Computed values

| Formula | Symmetry | Theory | Distance to the next valence band of its spin [eV] |
|---|---|---|---|
| SrIrVO6 | C2 | DFT-r2SCAN | 0.01 |